Calculated properties

Compound	Case	Functional	Remark	0 K thermochemical limit for the reaction [eV]
gas-phase ion-pair formation e⁻ + Ir(MeCp)(C2H4)2 → Ir(C2H4)2⁺ + MeCp⁻ + e⁻	-	PBE0-D3(BJ)//ωB97X-D3(BJ)	not checked against measurements; a ground state's spin is unsure	9.62
gas-phase DEA reaction MoOBr4 + e⁻ → MoBr4⁻ + O	-	B2GP-PLYP-D3(BJ)//ωB97X-D3(BJ)	not checked against measurements	2.32
gas-phase ion-pair formation e⁻ + GaMe(OMe)2 → GaMe(OMe)⁺ + OCH3⁻ + e⁻	-	r²SCAN-D4//ωB97X-D3(BJ)	not checked against measurements	8.90
gas-phase dissociative ionization e⁻ + HfPh(OMe)3 → HfPh(OMe)2 + OCH3⁺ (rearranged) + 2 e⁻	-	PBE0-D3(BJ)//ωB97X-D3(BJ)	not checked against measurements	12.51
electron-impact polar dissociation of Ta(SH) gas to SH⁻ + Ta⁺	-	PBE0-D3(BJ)//ωB97X-D3(BJ)	not checked against measurements; a ground state's spin is unsure; an atom's spin-orbit lowering may be too small	8.62
the gas-phase dissociative ionization e⁻ + HN3 → N2⁺ + NH + 2 e⁻	parent molecule: hydrazoic acid	ωB97M-V//ωB97X-D3(BJ)	unsure, as CCSD(T) disagrees	16.57
gas-phase dissociative ionization e⁻ + Zr(NHMe)(OMe)3 → Zr(OMe)3 + NHMe⁺ (rearranged) + 2 e⁻	-	ωB97M-V//ωB97X-D3(BJ)	not checked against measurements	9.80
gas-phase dissociative ionization e⁻ + Sn(SiMe3)Cl3 → SnCl3⁺ + SiMe3 + 2 e⁻	-	r²SCAN-D4//ωB97X-D3(BJ)	not checked against measurements	11.67
gas-phase DEA reaction SiH2(OH)2 + e⁻ → SiH(OH)2⁻ + H	-	r²SCAN-D4//ωB97X-D3(BJ)	not checked against measurements	2.89
gas-phase DEA channel SnF4(OH2) + e⁻ → SnF4⁻ + H2O	-	ωB97M-V//ωB97X-D3(BJ)	not checked against measurements	-1.76
gas-phase ion-pair formation e⁻ + InMe2(NiPr2) → InMe(NiPr2)⁺ + CH3⁻ + e⁻	-	r²SCAN-D4//ωB97X-D3(BJ)	not checked against measurements	8.09
the gas-phase dissociative ionization e⁻ + SnFBr → SnF + Br⁺ + 2 e⁻	-	ωB97M-V//ωB97X-D3(BJ)	not checked against measurements	15.09
gas-phase dissociative ionization e⁻ + GeCl2(NMe3) → GeCl2⁺ + NMe3 + 2 e⁻	-	B2GP-PLYP-D3(BJ)//ωB97X-D3(BJ)	not checked against measurements	11.32
reaction RhOF2(g) + e⁻ → RhOF⁺(g) + F⁻(g) + e⁻	-	r²SCAN-D4//ωB97X-D3(BJ)	not checked against measurements	10.59
gas-phase dissociative ionization e⁻ + HfCpH → HfH + Cp⁺ + 2 e⁻	-	ωB97M-V//ωB97X-D3(BJ)	not checked against measurements; a ground state's spin is unsure; spin-contaminated; a structure keeps a stray imaginary mode	12.86
gas-phase dissociative electron attachment e⁻ + IrCp(NH3) → IrCp⁻ + NH3	-	B2GP-PLYP-D3(BJ)//ωB97X-D3(BJ)	not checked against measurements	0.51
gas-phase dissociative electron attachment e⁻ + Nb(OMe) → Nb⁻ + OCH3	-	PBE0-D3(BJ)//ωB97X-D3(BJ)	not checked against measurements; an atom's spin-orbit lowering may be too small	3.54
gas-phase dissociative ionization e⁻ + IrMe(CO) → IrMe⁺ + CO + 2 e⁻	-	B2GP-PLYP-D3(BJ)//ωB97X-D3(BJ)	not checked against measurements; includes a large, rough spin-orbit shift	10.84
gas-phase reaction e + SiOF2 → SiOF + F⁺ + 2e	-	PBE0-D3(BJ)//ωB97X-D3(BJ)	not checked against measurements	23.39
the gas-phase ion-pair formation e⁻ + SbH2(NMe2) → SbH2⁻ + NMe2⁺ + e⁻	-	B2GP-PLYP-D3(BJ)//ωB97X-D3(BJ)	not checked against measurements; a ground state's spin is unsure; the ion is taken intact, though it has a lower isomer	9.62
gas-phase DI channel e⁻ + CrOCl2 → 2e⁻ + CrOCl⁺ + Cl	-	CCSD(T)//ωB97X-D3(BJ)	not checked against measurements; some of this molecule's thresholds have a large triples correction; a ground state's spin is unsure; spin-contaminated	12.90
the gas-phase ion-pair formation e⁻ + Mo(EtCp)2 → Mo(EtCp)⁺ (rearranged) + EtCp⁻ + e⁻	-	r²SCAN-D4//ωB97X-D3(BJ)	not checked against measurements	9.28
dissociative electron attachment to gas-phase BH(NH2) forming NH2⁻ and BH	-	B2GP-PLYP-D3(BJ)//ωB97X-D3(BJ)	not checked against measurements	4.48
gas-phase dissociative ionization e⁻ + AsH2(OtBu) → AsH2 + OtBu⁺ (rearranged) + 2 e⁻	-	ωB97M-V//ωB97X-D3(BJ)	not checked against measurements	8.60
gas-phase reaction e + HfOI → HfO + I⁺ + 2e	-	ωB97M-V//ωB97X-D3(BJ)	not checked against measurements; includes a large, rough spin-orbit shift	12.93
reaction RuCl(NH2)(g) + e⁻ → RuCl⁺(g) + NH2(g) + 2e⁻	-	r²SCAN-D4//ωB97X-D3(BJ)	not checked against measurements	11.24
gas-phase electron-impact dissociative ionization CF3SO3H + e⁻ → CF3SO3⁺ (rearranged) + H + 2e⁻	parent molecule: trifluoromethanesulfonic acid	r²SCAN-D4//ωB97X-D3(BJ)	not checked against measurements	12.95
electron-impact dissociative attachment of SiF2ClI gas forming SiF2I and Cl⁻	-	B2GP-PLYP-D3(BJ)//ωB97X-D3(BJ)	not checked against measurements	1.18
gas-phase dissociative electron attachment e⁻ + SiF3(hfac) → SiF3⁻ + hfac	hfac: hexafluoroacetylacetonato	r²SCAN-D4//ωB97X-D3(BJ)	not checked against measurements	2.26
electron-impact polar dissociation of Hf(NCO) gas to NCO⁻ + Hf⁺	-	r²SCAN-D4//ωB97X-D3(BJ)	not checked against measurements; an atom's spin-orbit lowering may be too small	8.42
gas-phase reaction e + AlFBr2 → AlFBr + Br⁺ + 2e	-	CCSD(T)//ωB97X-D3(BJ)	not checked against measurements	15.92
gas-phase dissociative ionization e⁻ + SiMe2(OMe) → SiMe(OMe)⁺ + CH3 + 2 e⁻	-	CCSD(T)//ωB97X-D3(BJ)	not checked against measurements	10.14